Simulation summary

Q: What does DFT (r2SCAN) give for trigonal RbAg2SbS4 in #154?
A: The formation energy is -0.50 eV/atom.